crystal & case & theory & remark & ΔE_B(Si 2p) referenced to the mean E_B inside the Si without the defect [eV] \\
\hline
SiO₂/Si(001) (model 2) & Si atom (bonded to 2 O at 1.61 to 1.63 Å and 2 Si at 2.32 to 2.35 Å; 2.3 Å from the defect's centre; 1.3 Å into the Si from the interface) at a regular Si-Si bond with added H (charge 0; spin moment 1 μB; 1.8 Å into the Si from the interface) in a stack & HSE06 ΔSCF & atoms' shifts narrowly missed their lab check; one small model of the interface; the mean of any spin-split line; atoms move off their sites; the passivant doesn't stay bonded at the defect; the named bond stays whole, and another breaks; the frozen core made Si's shifts 12% too large in test molecules & 1.56 \\